Simulation summary

hexagonal Re(0001)/hexagonal AlN(11-20) contact by r²SCAN+rVV10 with HSE06 band edges (remark: this method failed a lab check: a barrier's change between two metals on one substrate) => electron Schottky barrier 3.00 eV, hole Schottky barrier 2.65 eV
α-Ti3SiC2(0001)/B1 MgO(100) contact, coincidence cell 2 by r²SCAN+rVV10 with HSE06 band edges (remark: this method failed a lab check: a barrier's change between two metals on one substrate) => electron Schottky barrier 2.20 eV, hole Schottky barrier 4.50 eV
fcc Cu(111)/tetragonal CdZnTe2(100) [zincblende (110)] contact by r²SCAN+rVV10 with HSE06 band edges (remark: this method failed a lab check: a barrier's change between two metals on one substrate) => electron Schottky barrier 0.595 eV, hole Schottky barrier 0.935 eV
Pm-3m TiIr3(110) on Pnma GeSe(001) by r²SCAN+rVV10 with HSE06 band edges (remark: this method failed a lab check: a barrier's change between two metals on one substrate) => electron Schottky barrier 0.846 eV, hole Schottky barrier 0.486 eV
tetragonal Ta3B2(110)/orthorhombic In4Te3(010) contact by r²SCAN+rVV10 with HSE06 band edges (remark: this method failed a lab check: a barrier's change between two metals on one substrate) => electron Schottky barrier 0.440 eV, hole Schottky barrier 0.0261 eV
Cr–CdSe(10-10) interface by r²SCAN with HSE06 band edges (remark: this method failed a lab check: a barrier's change between two contacts on one III–V crystal; this method failed a lab check: a barrier's change between two nitrides or other such compounds on Si or Ge) => electron Schottky barrier -0.264 eV, hole Schottky barrier 1.68 eV
Im-3m Mo(100) on Fm-3m SrO(100) by r²SCAN+rVV10 with HSE06 band edges (remark: this method failed a lab check: a barrier's change between two metals on one substrate) => electron Schottky barrier 0.841 eV, hole Schottky barrier 3.93 eV
single-layer HfSe2 on a Re(10-10) electrode by r²SCAN+rVV10 with HSE06 band edges (remark: this method failed a lab check: a barrier's change between two contacts, against spectra) => electron Schottky barrier 0.371 eV, hole Schottky barrier 0.765 eV